Simulation summary

crystal  system  theory  remark  result
gas-phase reaction Pt(iPrCp)2 → Pt(iPrCp) + iPrCp  -  r2SCAN-D4//PBE0-D3(BJ)  not checked against measurements  bond dissociation enthalpy at 298 K 312.4 kJ/mol
the gas-phase reaction Ru(tfac)2 → Ru(tfac) + tfac  tfac: trifluoroacetylacetonato  r2SCAN-D4//PBE0-D3(BJ)  not checked against measurements; a ground state's spin is unsure  bond dissociation enthalpy at 298 K 462.3 kJ/mol
gas-phase reaction SbH2(iPr) → SbH2 + iPr  -  ωB97M(2)//PBE0-D3(BJ)  -  bond dissociation enthalpy at 298 K 220.6 kJ/mol
gas-phase reaction Ta(NMe2)4 → Ta(NMe2)3 + NMe2  -  r2SCAN-D4//PBE0-D3(BJ)  not checked against measurements  bond dissociation enthalpy at 298 K 330.5 kJ/mol
the gas-phase reaction TeHBr → TeH + Br  -  PBE0-D3(BJ)  spin-orbit coupling is treated only roughly  bond dissociation enthalpy at 298 K 205.8 kJ/mol; reaction entropy at 298 K and 1 bar 104 J/(mol K)
gas-phase reaction Al(guan)3 → Al(guan)2 + guan  guan: N,N'-diisopropyl-2-dimethylamidoguanidinato  ωB97M(2)//PBE0-D3(BJ)  not checked against measurements  bond dissociation enthalpy at 298 K 442.0 kJ/mol
gas-phase reaction Cu(hfac)(vtms) → Cu(hfac) + SiMe3(vinyl)  hfac: hexafluoroacetylacetonato, vtms: vinyltrimethylsilane  PBE0-D3(BJ)  this method missed its lab check  bond dissociation enthalpy at 298 K 181.5 kJ/mol; reaction entropy at 298 K and 1 bar 186 J/(mol K)
gas-phase reaction Ti(nPr)Cl3 → TiCl3 + nPr  -  ωB97M-V//PBE0-D3(BJ)  unsure, as CCSD(T) disagrees  bond dissociation enthalpy at 298 K 196.3 kJ/mol; Gibbs energy of reaction at 298 K and 1 bar 142 kJ/mol; Gibbs energy of reaction at 500 K and 1 bar 103 kJ/mol; Gibbs energy of reaction at 700 K and 1 bar 65 kJ/mol
gas-phase reaction Se(vinyl)2 → Se(vinyl) + vinyl  -  ωB97M-V//PBE0-D3(BJ)  not checked against measurements  bond dissociation enthalpy at 298 K 297.0 kJ/mol; Gibbs energy of reaction at 298 K and 1 bar 246 kJ/mol; Gibbs energy of reaction at 500 K and 1 bar 210 kJ/mol; Gibbs energy of reaction at 700 K and 1 bar 175 kJ/mol
gas-phase reaction Nb(vinyl)Cl4 → NbCl4 + vinyl  -  CCSD(T)//PBE0-D3(BJ)  not checked against measurements  bond dissociation enthalpy at 298 K 200.9 kJ/mol
gas-phase reaction Zr(NMe2)3(OtBu) → Zr(NMe2)3 + OtBu  -  r2SCAN-D4//PBE0-D3(BJ)  not checked against measurements  bond dissociation enthalpy at 298 K 467.6 kJ/mol
gas-phase reaction ZrF4(OH2) → ZrF4 + H2O  -  ωB97M-V//PBE0-D3(BJ)  not checked against measurements  bond dissociation enthalpy at 298 K 69.4 kJ/mol; Gibbs energy of reaction at 298 K and 1 bar 35 kJ/mol; Gibbs energy of reaction at 500 K and 1 bar 11 kJ/mol; Gibbs energy of reaction at 700 K and 1 bar -13 kJ/mol
the gas-phase reaction Mo(CO)5(PMe3) → Mo(CO)4(PMe3) + CO  -  ωB97M-V//PBE0-D3(BJ)  this method missed its lab check  bond dissociation enthalpy at 298 K 160.1 kJ/mol; Gibbs energy of reaction at 298 K and 1 bar 116 kJ/mol; Gibbs energy of reaction at 500 K and 1 bar 85 kJ/mol; Gibbs energy of reaction at 700 K and 1 bar 55 kJ/mol
gas-phase reaction YI2 → YI + I  -  PBE0-D3(BJ)  not checked against measurements  bond dissociation enthalpy at 298 K 358.0 kJ/mol; reaction entropy at 298 K and 1 bar 99 J/(mol K)
gas-phase reaction BHF2 → BF2 + H  -  PBE0-D3(BJ)  not checked against measurements  bond dissociation enthalpy at 298 K 435.2 kJ/mol; reaction entropy at 298 K and 1 bar 117 J/(mol K)
gas-phase reaction CoCp(CO)(PH3) → CoCp(CO) + PH3  -  ωB97M(2)//PBE0-D3(BJ)  this method missed its lab check; far from the other functionals  bond dissociation enthalpy at 298 K 256.2 kJ/mol
the gas-phase reaction GeH2Cl2 → GeHCl2 + H  -  r2SCAN-D4//PBE0-D3(BJ)  -  bond dissociation enthalpy at 298 K 322.2 kJ/mol
gas-phase reaction HfCl(NMe2)3 → Hf(NMe2)3 + Cl  -  PBE0-D3(BJ)  not checked against measurements  bond dissociation enthalpy at 298 K 538.2 kJ/mol; reaction entropy at 298 K and 1 bar 138 J/(mol K)
gas-phase reaction Ti(NH2)(OMe)3 → Ti(NH2)(OMe)2 + OMe  -  CCSD(T)//PBE0-D3(BJ)  not checked against measurements  bond dissociation enthalpy at 298 K 401.8 kJ/mol
the gas-phase reaction PF4 → PF3 + F  -  PBE0-D3(BJ)  -  bond dissociation enthalpy at 298 K 241.9 kJ/mol; reaction entropy at 298 K and 1 bar 129 J/(mol K)
gas-phase reaction Sc(SH)3 → Sc(SH)2 + SH  -  ωB97M(2)//PBE0-D3(BJ)  not checked against measurements  bond dissociation enthalpy at 298 K 384.3 kJ/mol
gas-phase reaction PH2(iPr) → PH2 + iPr  -  r2SCAN-D4//PBE0-D3(BJ)  -  bond dissociation enthalpy at 298 K 251.1 kJ/mol
gas-phase reaction SiH3(OMe) → SiH2(OMe) + H  -  PBE0-D3(BJ)  -  bond dissociation enthalpy at 298 K 366.0 kJ/mol; reaction entropy at 298 K and 1 bar 123 J/(mol K)
the gas-phase reaction Ge(NMe2) → Ge + NMe2  -  ωB97M(2)//PBE0-D3(BJ)  not checked against measurements  bond dissociation enthalpy at 298 K 313.2 kJ/mol